Calculated properties

Crystal; Space group; Case; Functional; Remark; Result
gas-phase dissociative electron attachment e⁻ + SeMe(tBu) → SeMe + tBu⁻; -; -; B2GP-PLYP-D3(BJ)//ωB97X-D3(BJ); not checked against measurements; 0 K thermochemical threshold energy 2.58 eV
R3m-structured InGaZnO₄ with 4.9×10²⁰ Ta atoms per cubic centimeter in place of 4% of its Ga atoms; -; crystal with separate Ga and Zn layers, neutral dopants in a periodic supercell, undoped r2SCAN lattice parameters, without SOC; LAK on r2SCAN geometries; not checked against measurements; "second Ta d level from the bottom in the conduction band, centroid E − E_VBM 4.42 eV; second-lowest Ta d resonant band minimum in the conduction band relative to the VBM 4.37 eV; top of the second-lowest Ta d level in the conduction band above the valence band edge 4.47 eV; occupancy of the next-lowest Ta d level in the conduction band 0.0 %; share on Ta of the second-lowest Ta d level in the conduction band 48 %"
gaseous InC12H33OSi3 in the saturated vapor over solid In2(C4H11OSi)2(CH2SiMe3)4 (C4H11OSi has SMILES C[Si](C)(C)C[O-], CH2SiMe3 has SMILES C[Si](C)(C)[CH2-]); -; hypothetical molecular crystal isostructural with its gallium counterpart, space group P1̄, 2 formula units per primitive cell; r2SCAN-D4//rev-vdW-DF2; "the same calculation in rev-vdW-DF2 missed its lab check on differences between like compounds; melting and decomposition are ignored; this method overstates metal-organics' vapor pressures, on average over tenfold; a very soft mode may overstate the entropy and pressure"; mole fraction x at the 1 Torr vapor-pressure temperature 1.2e-07
Si₀.₅Ge₀.₅(100)-(2×1), one H on each dimer atom, with 0.8 H nm⁻² subsequently substituted by F; -; periodic surface cell, 1.23 nm² in area; r2SCAN+rVV10; "from a provisional projection; one random arrangement of the alloy"; "average Si-Ge back-bond ICOHP before surface modification (bonds that stay intact, surface Si that receives 1 added F) -5.31 eV; back-bond strength as mean ICOHP after modification, intact Si–Ge bonds of surface Si bonded to 1 added F -5.43 eV"
amorphous In-Ga-Zn-O (In:Ga:Zn = 2:3:1); -; "H atom (neighbours Ga at 1.62 Å (which has 4 O), In at 2.27 Å (5 O); nearest O at 2.55 and 2.62 Å) at an O vacancy holding one H (charge -1; as H on metal; the missing O was bonded to 2 In and 2 Ga; nearest metals Ga at 1.8 Å, In at 2.4 Å, Ga at 2.5 Å, In at 3.1 Å and In at 3.3 Å)"; LAK on r2SCAN geometries; "such values missed their lab check, which had only other elements; a learned potential made the glass; it may ionize in a larger cell; metals trap two of the electrons, and in HSE06 such forms are almost never as stable as charge +1"; "nuclear quadrupole coupling constant C_Q of ²H 0.066 MHz; EFG tensor asymmetry 0.16"
a-InGaZnO₄ with 6.9 surface OH sites per nm²; -; band of the O-H stretch of hydrogen-bonded OH bonded to Ga and In (one mode per cell) at the reacting site after the step O-MoO2Cl* + H2O → O-MoO2(OH)* + HCl (earlier: MoO2Cl2 binds at O-H and loses Cl as HCl), computational cell 1.2 nm² in area; r2SCAN+rVV10; "such values missed their lab check in r2SCAN+rVV10; one small patch, and a learned potential made the glass; the product may have lower forms; rough for a hydrogen-bonded group"; band position with Morse anharmonic correction 3389 cm-1
O interstitial (O_i) near the interface, o-Hf₀.₅Zr₀.₅O₂(100) on a-Al₂O₃; -; depth of 2.4 Å in amorphous Al₂O₃ from interface 1, 4 Al neighbor(s) in charge state 0, 3 Al neighbor(s) in charge state -2; r2SCAN meta-GGA; "one site in one model; not converged with the cell's size; the same calculation in HSE06 missed its lab check"; effective correlation energy U for defect charge q = -1 -0.20 eV
reaction of HBr with Cd(OH)(H₂O)₂–SeH (model compound for CdSe) that cleaves the Cd–Se linkage in aqueous solution; -; with 3 extra waters treated explicitly, 1 mol L⁻¹ preassembled etchant, metal first coordinates the incoming group; ωB97M-V/SMD//B3LYP-D4; "this method missed its lab check; the change with temperature is unreliable; the metal has fewer neighbors than in many solids, so may react far more easily than its film; the metal may hold too few waters; ωB97M-V's barriers on metals are below measured ones"; "effective activation Gibbs energy at 80 °C (maximum rise above the lowest preceding minimum, reactants included) 48.4 kJ/mol; lg(k/s⁻¹) per bond from Eyring theory at 80 °C and c(preassociated etchant) = 1 mol/L 5.7"
Ru(0001), with a quarter layer of O in hcp hollows (2×2); -; "surface O atom (bonded to Ru, and to C of the adsorbate; 0.8 Å above the adsorbate-free surface's top heavy atom) beside reacted dicobalt hexacarbonyl tert-butylacetylene (split into C12H9Co2O6 (on O and Ru) and H (on Ru)), coverage 0.57 per nm²"; r2SCAN ΔSCF on r2SCAN+rVV10 geometries; "its lab check passed, but had no case like this; other products may be lower"; O 1s BE (vs. E_F, one-point calibration to experiment) 530.60 eV
MgZn₇Se₈; F4̄3m, no. 216; platinum in an interstitial position, ordered alloy; HSE06 hybrid DFT; "a lower state may be missing; this method missed its lab check"; lower limit of the stable charge states 0.00 e
GaAs(110) clean surface; -; reaction H2S → SH* + H* (dissociative adsorption), slab model with a 1.35 nm² lateral cell; r2SCAN+rVV10; -; "TS distance between the H and As atoms that become bonded 1.70 Å; TS distance between the S and Ga atoms that become bonded 2.37 Å; TS bond length of the H–S bond that is cleaved 1.88 Å; lower bound on the imaginary vibrational wavenumber of the transition state 831 cm-1"
P at the Σ9 (114)[1-10] symmetric tilt grain boundary in bcc W; -; 1.17 solute atoms per nm²; RPBE; the same calculation in r2SCAN missed its lab check; minimum segregation energy over all sites, relative to the most stable bulk W site (negative if bound) -2.75 eV
amorphous indium gallium oxide with an atomic In:Ga ratio of 1:2; -; "O atom (bonded to 3 Ga; 2.37 Å from the defect) at an O vacancy (charge 0; the missing O was bonded to 3 Ga; nearest metals Ga at 1.4 Å, Ga at 1.6 Å, Ga at 2.3 Å, In at 3.2 Å and In at 3.7 Å)"; r2SCAN meta-GGA; "such values missed their lab check; a learned potential made the glass; includes a lasting rearrangement of the glass"; "¹⁷O NMR quadrupolar coupling parameter C_Q 5.44 MHz; EFG tensor asymmetry 0.49"
wurtzite ZnO; P63mc; Cu on Zn's site next to Mg on Zn's site, charge 0, spin 1/2, about C1 symmetry, nucleus: Cu with 4 O at 1.89 to 2.04 Å, part of the defect and with the most spin; HSE06 hybrid DFT; "transition-metal guests' couplings missed their lab check; much of the isotropic part may be the PAW potential's error; the orbital term is left out, and may be large"; isotropic ⁶³Cu HFCC -219 MHz
the gas-phase addition MoO2(acac)2 + NH3 → Mo(NH2O)(acac)2(OH); -; acac: acetylacetonate; ωB97X-D3(BJ); -; "Δ_rS(298 K, 1 bar) -137.8 J/(mol K); ZPE contribution to the enthalpy of reaction 12.3 kJ/mol"
vanadium nitride; P6̄m2, no. 187; palladium diffusing by the vacancy mechanism, substitutional on the N site, paired with V_N; PBEsol on r2SCAN geometries; "not checked against measurements; an upper bound; activation energies built on it missed their lab check"; "activation energy for migration within the (001) plane 3.28 eV; upper limit on the migration energy for diffusion in all three dimensions 3.92 eV; highest transition-state energy among the impurity hops, referenced to the ground-state impurity–vacancy complex 1.17 eV"
4H-silicon carbide; -; rhodium in an interstitial position, 4H polytype, charge 0, spin 1/2, about C1 symmetry, nucleus: Si with 4 C at 1.78 to 1.89 Å, 5.3 Å from the atom with the most spin; r2SCAN on HSE06 geometries; -; site spin magnetisation (Voronoi-cell integration) 0.011 electrons
amorphous In-Ga-Zn-O (In:Ga:Zn = 10:1:1); -; "In atom (bonded to 6 O; 3.81 Å from the defect) at interstitial H (charge +1; as a hydroxyl; nearest metals In at 2.4 Å, In at 2.6 Å, In at 2.7 Å, In at 2.8 Å and In at 3.1 Å)"; r2SCAN meta-GGA; "not checked against measurements; a learned potential made the glass; without the cell's charged background, about 0.2 eV higher per unit of positive charge; with the core hole its sign may differ"; "In 1s binding energy shift in the initial-state approximation, relative to the In mean in the pristine film -0.36 eV; initial-state chemical shift of the In 1s XPS binding energy from the same atom's defect-free value -0.02 eV"
B-Nb2O5; C2/c; interstitial Co, in the growth that favours it most, with chemical potentials relative to the elements of 0 eV for Co; r2SCAN with HSE06 band edges; "a lower state may be missing; not checked against measurements"; "formation energy in the +4 charge state with the Fermi level at the valence band maximum -9.13 eV; formation energy in the +3 charge state with the Fermi level at the valence band maximum -8.05 eV; formation energy in the +2 charge state with the Fermi level at the valence band maximum -5.63 eV; formation energy in the +1 charge state with the Fermi level at the valence band maximum -2.64 eV; defect formation energy with E_F halfway between the VBM and CBM -1.96 eV"
aluminum nitride; -; lithium substitutional on aluminum neighboring a lithium substitutional on aluminum, charge -1, spin 1/2, about C1 symmetry, nucleus: N with 1 N at 1.40 Å, 2 Al at 1.93 to 1.94 Å and 1 Li at 2.03 Å, 1.4 Å from the atom with the most spin; DD-PBE0 on HSE06 geometries; the ground state is unsure; "¹⁴N isotropic hyperfine coupling constant 15.0 MHz; nitrogen-14 anisotropic hyperfine parameter (A∥ − a)/2 19.8 MHz; site spin magnetisation (Voronoi-cell integration) 0.380 electrons"
the gas-phase abstraction Ni(Me-amd)2 + CH3 → Ni(CH3NC(CH2)NCH3)(Me-amd) + CH4; -; Me-amd: N,N'-dimethylacetamidinate; ωB97X-D3(BJ); -; "Hirshfeld atomic charge of nickel in product 1 0.21 e; C–H internuclear separation for the new bond in the second-listed product 1.10 Å; MBO of the newly formed C–H bond in product 2 1.00; Hirshfeld (stockholder) charge on the second product's C atom -0.17 e"
CO adsorbed on CsCl-type RuSi(110), Ru/Si termination, Si precoverage 14.4 nm⁻²; -; slab area 0.97 × 10⁻¹⁴ cm² per cell; optB88-vdW//rev-vdW-DF2; "the same calculation in rev-vdW-DF2 missed its lab check on clean surfaces; an adsorbed state may be short-lived"; "adsorbate binding energy (negative = attractive) -0.62 eV; change in adsorption energy relative to the clean surface (positive = weaker binding) 1.10 eV"
H transfer from adsorbed SiH₃N(CH₃)₂ to the surface, leaving adsorbed SiH₂N(CH₃)₂, on Si-terminated C54-TiSi₂(111) already bearing 8.8 CH₃ per square nanometer; -; slab area 1.36 × 10⁻¹⁴ cm² per cell; RPBE//rev-vdW-DF2; "the surface itself rearranges; an adsorbed state may be short-lived; it may split as it lands; the barrier may be far too high, as the path may not begin at the reactant's lowest pose; the layer rearranges into a higher form than its reference, and a lower one may exist; may include a further rebuilding of the surface; the reactant is unbound in this method, so this means little"; intrinsic activation energy of the surface step, from the adsorbed reactant 2.04 eV
gaseous Cr(CO)4(PH3); -; name: tetracarbonyl(phosphine)chromium; PBE0-D3(BJ)//ωB97X-D3(BJ); "not checked against measurements; the double hybrid and the other functionals disagree; a ground state's spin is unsure"; IE_ad 7.17 eV